rhombohedral Cl6Li2RbY (R-3)
functional: r2SCAN
formation enthalpy: -2.36 eV atom⁻¹

monoclinic Al2GeLa2O10Si (C2)
functional: SevenNet-l3i5+D3(BJ) (machine-learned potential)
formation enthalpy: -3.00 eV atom⁻¹

cubic TeV3 (Pm-3n)
functional: SCAN
remark: doubtful: it includes the strain energy of another functional's geometry
formation enthalpy: -0.23 eV atom⁻¹

orthorhombic IrPTe (Pca21)
functional: r2SCAN+SOC
remark: doubtful: it includes the strain energy of another functional's geometry
formation enthalpy: -0.56 eV atom⁻¹

monoclinic MoSe6TaW (Cm), 2D sheet, 1L
functional: LDA
remark: doubtful: it includes the strain energy of another functional's geometry
formation enthalpy: -0.65 eV atom⁻¹

alpha-zinc silicate
functional: r2SCAN
formation enthalpy: -2.26 eV atom⁻¹
measured: formation enthalpy = -391.9 kcal/mol (willemite, 298 K)

trigonal As4Ga5In3N4 (P3m1)
functional: r2SCAN
formation enthalpy: -0.04 eV atom⁻¹

monoclinic Mo2S6Se4W3 (Cm)
functional: r2SCAN+D3(BJ)
formation enthalpy: -0.88 eV atom⁻¹

Mo2PtPd6 (C2/m)
functional: r2SCAN
formation enthalpy: -0.11 eV atom⁻¹

orthorhombic Au3CuIn (Pmmn)
functional: PET-MAD-S 1.6 (machine-learned potential)
formation enthalpy: -0.07 eV atom⁻¹

monoclinic Cu2HfSe5Sr2 (C2/m)
functional: PET-OMat-S (machine-learned potential)
formation enthalpy: -1.25 eV atom⁻¹

rhombohedral Al12Cu3Nb8Ni (R-3m)
functional: PET-OMat-S (machine-learned potential)
formation enthalpy: -0.42 eV atom⁻¹

tetragonal Cu10InSnZn8 (I4/mmm)
functional: LDA
remark: doubtful: it includes the strain energy of another functional's geometry
formation enthalpy: -0.03 eV atom⁻¹

Hf2IrSi2 (P4/mbm)
functional: LDA
remark: doubtful: it includes the strain energy of another functional's geometry
formation enthalpy: -1.02 eV atom⁻¹

trigonal Hf2PtS4Se2 (P3m1)
functional: r2SCAN+rVV10
formation enthalpy: -1.35 eV atom⁻¹

tetragonal AgBrCl5Cs2Pb (I4)
functional: SevenNet-0 (machine-learned potential)
formation enthalpy: -1.37 eV atom⁻¹